RPBE//rev-vdW-DF2 gives the reaction SiH2I2* → SiHI2* + H* on Si-terminated NbSi2(10-12) precovered with 9.1 Cl per nm² (1.53 nm² cell) (remark: the layer has a lower arrangement that the search missed; the surface itself rearranges; counts from the reactant's rearranged layer; the top may be too high, as its layer is in a higher form than the reactant's; the search may have missed a lower arrangement of the layer; may include a further rebuilding of the surface) an apparent activation barrier, referenced to the gas-phase reactant of 2.83 eV. optB88-vdW//rev-vdW-DF2 predicts that the reaction Ru(CH2CHCHCH2)(PhEt)* → Ru(CH2CHCHCH)(PhEt)* + H* on Ru(10-15) precovered with 1.2 PhEt per nm² (1.69 nm² cell, PhEt: ethylbenzene) (remark: the same calculation in rev-vdW-DF2 missed its lab check on clean surfaces' barriers) has an apparent activation barrier, referenced to the gas-phase reactant of -4.34 eV. RPBE//rev-vdW-DF2 gives the reaction Ni(EtCp)2* → Ni(cyclo[C(CHCH3)CHCHCHCH])(EtCp)* + H* on Al/Ni-terminated NiAl(110) precovered with 7.3 CH3 per nm² (1.64 nm² cell) an apparent activation barrier, referenced to the gas-phase reactant of 2.42 eV and a ΔΔE_TS (covered − clean, each vs. gas phase) of 1.03 eV. rev-vdW-DF2 gives RuCl4* → RuCl3* + Cl* over Al-terminated RuAl(100) in the presence of 4.7 C2H5 per nm² (1.07 nm² cell) (remark: this method missed its lab check on clean surfaces' barriers; the barrier may be too high, as the path starts above the reactants' lowest state; the layer rearranges into a higher form than its reference, and a lower one may exist) an apparent activation barrier, referenced to the gas-phase reactant of -3.73 eV and a ΔΔE_TS (covered − clean, each vs. gas phase) of 2.58 eV. optB88-vdW//rev-vdW-DF2 gives the reaction Cu(hfac)(cod)* → Cu(cod)* + hfac* on Al-terminated θ-CuAl2(001) precovered with 15.9 Al per nm² (1.83 nm² cell, cod: 1,5-cyclooctadiene, hfac: hexafluoroacetylacetonate) (remark: the same calculation in rev-vdW-DF2 missed its lab check on clean surfaces' barriers; the saddle has no imaginary mode on a rigid slab) an apparent activation barrier, referenced to the gas-phase reactant of -3.06 eV. RPBE//rev-vdW-DF2 predicts that the reaction SiH3CH3* → CH3* + SiH3* on Si-terminated CoSi2(111) precovered with 3.4 acac per nm² (1.49 nm² cell, acac: acetylacetonate) (remark: the layer has a lower arrangement that the search missed; the surface itself rearranges; the layer rearranges into a higher form than its reference, and a lower one may exist; the barrier may be too low, as DFT didn't follow the whole path) has an apparent activation barrier, referenced to the gas-phase reactant of 2.64 eV. RPBE//rev-vdW-DF2 predicts that the elementary step CH3OH(ad) → CH2OH(ad) + H(ad) on acac-modified Mo(110) (ligand density 2.3 nm⁻²) (1.75 nm² cell, acac: acetylacetonate) (remark: the layer has a lower arrangement that the search missed; the barrier may be too high, as the path starts above the reactants' lowest state; any barrier to entering the layer is left out) has an apparent activation barrier, referenced to the gas-phase reactant of 1.29 eV. rev-vdW-DF2 gives the reaction Rh(acac)(cod)* → Rh(acac)* + cod* on Rh(211) precovered with 11.2 B per nm² (1.78 nm² cell, acac: acetylacetonate, cod: 1,5-cyclooctadiene) (remark: this method missed its lab check on clean surfaces' barriers; the barrier may be far too high, as the path may not begin at the reactant's lowest pose; DFT didn't follow the whole path) an apparent activation barrier, referenced to the gas-phase reactant of -2.32 eV. optB88-vdW//rev-vdW-DF2 gives H2O* → OH* + H* on Ru/Si-terminated CsCl-type RuSi(110) with 13.4 O/nm² preadsorbed (0.97 nm² cell) (remark: the same calculation in rev-vdW-DF2 missed its lab check on clean surfaces' barriers; the layer has a lower arrangement that the search missed; the surface itself rearranges; the layer rearranges into a higher form than its reference, and a lower one may exist; may include a further rebuilding of the surface; any barrier to entering the layer is left out) an apparent activation barrier, referenced to the gas-phase reactant of 0.07 eV. optB88-vdW//rev-vdW-DF2 gives the splitting of surface-bound MoO2Cl2 into adsorbed MoO2Cl and one chlorine adatom on the silicon-terminated (110) face of Mo3Si precovered with 11.8 oxygen atoms per square nanometer (1.35 nm² cell) (remark: the same calculation in rev-vdW-DF2 missed its lab check on clean surfaces' barriers; the layer has a lower arrangement that the search missed; the surface itself rearranges; the layer rearranges into a higher form than its reference, and a lower one may exist; any barrier to entering the layer is left out) an apparent activation barrier, referenced to the gas-phase reactant of -0.86 eV. RPBE//rev-vdW-DF2 predicts that the reaction TiI4* → TiI3* + I* on Al-terminated γ-TiAl(110) precovered with 17.5 Al per nm² (1.37 nm² cell) (remark: DFT didn't follow the whole path) has an apparent activation barrier, referenced to the gas-phase reactant of -0.56 eV. optB88-vdW//rev-vdW-DF2 predicts that the reaction Ti(N(CH3)2)3(Cp)* → Ti(CH3NCH2)(N(CH3)2)2(Cp)* + H* on Si-terminated C54-TiSi2(111) precovered with 8.8 Cl per nm² (1.82 nm² cell) (remark: the same calculation in rev-vdW-DF2 missed its lab check on clean surfaces' barriers; the surface itself rearranges; counts from the reactant's rearranged layer; may include a further rebuilding of the surface; any barrier to entering the layer is left out; only an estimate, as no saddle converged) has an apparent activation barrier, referenced to the gas-phase reactant of -0.67 eV. r²SCAN+rVV10//rev-vdW-DF2 gives SiH3N(CH3)2* → SiH2N(CH3)2* + H* on the Si-terminated tetragonal MoSi2(112) surface with 1.8 C6H6/nm² preadsorbed (1.65 nm² cell) (remark: the same calculation in rev-vdW-DF2 missed its lab check on clean surfaces' barriers; the barrier may be too high, as the path starts above the reactants' lowest state; any barrier to entering the layer is left out) an apparent activation barrier, referenced to the gas-phase reactant of -0.11 eV. r²SCAN+rVV10//rev-vdW-DF2 gives the reaction of 1,3-cyclohexadiene (chd*) to cyclo[CH2CHCHCHCHCH]* + H* on Cl-covered Ir(111) with 6.8 Cl per nm² (1.03 nm² cell, chd: 1,3-cyclohexadiene) (remark: the same calculation in rev-vdW-DF2 missed its lab check on clean surfaces' barriers; the barrier may be too high, as the path starts above the reactants' lowest state; the layer rearranges into a higher form than its reference, and a lower one may exist; any barrier to entering the layer is left out) an apparent activation barrier, referenced to the gas-phase reactant of -1.06 eV. r²SCAN+rVV10//rev-vdW-DF2 predicts that the reaction Pt(CH3)3(Cp)* → Pt(CH2)(CH3)2(Cp)* + H* on Si-terminated PtSi(011) (axes b < a < c) precovered with 2.5 H per nm² (1.58 nm² cell) (remark: the same calculation in rev-vdW-DF2 missed its lab check on clean surfaces' barriers; any barrier to entering the layer is left out) has an apparent activation barrier, referenced to the gas-phase reactant of -0.02 eV. RPBE//rev-vdW-DF2 predicts that the splitting of surface-bound SiH2I2 into surface-bound SiHI2 and H on the Co/Si-terminated (100) face of CoSi already carrying 5.1 adsorbed iodine atoms per square nanometer (1.17 nm² cell) (remark: the layer rearranges into a higher form than its reference, and a lower one may exist; the search may have missed a lower arrangement of the layer; any barrier to entering the layer is left out) has an apparent activation barrier, referenced to the gas-phase reactant of 1.86 eV. optB88-vdW//rev-vdW-DF2 predicts that SiH2Br2* → SiHBr2* + H* on the Sc/Si-terminated ScSi(010) surface (lattice constants c < a < b) (remark: the same calculation in rev-vdW-DF2 missed its lab check; it probably has a faster way to split; further bonds break past the saddle; the top lies below the separated reactants or products) has an apparent activation barrier, referenced to the gas-phase reactant of -2.70 eV. RPBE//rev-vdW-DF2 predicts that the splitting of surface-bound SiH3N(CH3)2 into adsorbed SiH2N(CH3)2 and one hydrogen adatom on the silicon-terminated (10-12) face of TaSi2 precovered with 6.5 iodine atoms per square nanometer (1.53 nm² cell) (remark: the surface itself rearranges; the search may have missed a lower arrangement of the layer) has an apparent activation barrier, referenced to the gas-phase reactant of 3.30 eV. rev-vdW-DF2 predicts that the dissociation of adsorbed Ni(CH2CHCH2)2 into adsorbed Ni(CH2CHCH2)(CH2CHCH) and H on N(CH3)2-precovered Ni/Si-terminated NiSi(111) (2.6 N(CH3)2/nm²) (1.16 nm² cell) (remark: this method missed its lab check on clean surfaces' barriers; the layer rearranges into a higher form than its reference, and a lower one may exist; any barrier to entering the layer is left out) has an apparent activation barrier, referenced to the gas-phase reactant of -0.83 eV.